| compound | symmetry | case | theory | remark | result |
|---|---|---|---|---|---|
| α-Al2O3 | R-3c | C on O's site next to Ge on Al's site, charge +1, spin 1, about C1 symmetry, nucleus: Al with 5 O at 1.82 to 2.04 Å and 1 C at 2.11 Å, 2.11 Å from the atom with the most spin | HSE | - | quadrupole coupling constant CQ(²⁷Al) -4.06 MHz; EFG asymmetry parameter η 0.88; Voronoi spin population of the atom 0.039 electrons; integrated s spin density inside the atomic PAW sphere 0.004 electrons; PAW-sphere p spin population of the atom 0.012 electrons; atomic d spin population ρd (PAW sphere) 0.009 electrons |
| wurtzite AlN | P63mc | Mg on Al's site next to a vacancy of Al, charge 0, spin 1, about Cs symmetry, nucleus: Al with 4 N at 1.87 to 1.88 Å, 5.11 Å from the atom with the most spin, mean of 2 alike | r2SCAN on HSE06 geometries | the ground state is unsure; may be spin-contaminated | quadrupole coupling constant CQ(²⁷Al) 2.70 MHz; Voronoi spin population of the atom -0.001 electrons |